DFT results

Crystal	Symmetry	Functional	θ$_D$ from the mean sound velocity [K]	measured
TaFeIrAl	F-43m, No. 216	GGA-PBEsol	328.8	-
SrPdPt$_2$O$_6$	Cmmm, No. 65	SOGGA	358.4	-
ordered CsBr$_{0.75}$I$_{0.25}$	Cmmm, No. 65	LC-ωPBE	104.3	-
Pd$_9$Al$_2$In	Immm, No. 71	PET-MAD-S 1.6 (machine-learned potential)	300.9	-
TaWV2P4	Fmm2	GGA-PBEsol	543.7	-
KLiHgTe$_2$	I-4m2, No. 119	GGA-PBEsol	130.6	-
NaIrS$_2$	R-3m, No. 166	GGA-PBEsol	307.5	-
Zr$_2$TiSi$_6$	C222, No. 21	GGA-PBEsol	618.5	-
NbPd$_2$Al	P4/mmm, No. 123	GGA-PBEsol	399.5	-
LaInS$_2$	R-3m, No. 166	optB88-vdW	232.7	-
ordered AlP$_{0.25}$As$_{0.25}$Sb$_{0.5}$	Pmm2, No. 25	SevenNet-l3i5 (machine-learned potential)	300.9	-
PtZnAg$_2$	P4mm, No. 99	GGA-PBEsol	256.9	-
NaLiLaScTe4	P2/m	PET-OMat-S (machine-learned potential)	194.9	-
hcp K	P63/mmc	r²SCAN	95.14	K (Im-3m): Debye temperature 91 K (calorimetric, limit T to 0 K)
FeB-type hafnium monoboride	-	r²SCAN	532.2	-
ordered Cs$_{0.5}$Rb$_{1.5}$S	P-4m2, No. 115	GGA-PBEsol	147.8	-
MoNi2Ru	P4/mmm	HSE	461.3	-
VRuCo$_2$	P4/mmm, No. 123	HISS	608.4	-
Ba$_2$AuAlO$_4$	P4/mmm, No. 123	GGA-PBEsol	324.3	-
Na$_2$LiAgBe$_4$Sb$_4$	C2/m, No. 12	PET-OMat-S (machine-learned potential)	203.7	-
NiSnTe$_2$	R-3m, No. 166	GGA-PBEsol	229.1	-
hcp Ru	P63/mmc	DFT-LDA	581.5	Debye temperature 580 K (A3)
Mg4ZnO5	I4/mmm	GGA-PBEsol	803.7	-
Ba2SrPbTe2S2	P2/m	GGA-PBEsol	208.7	-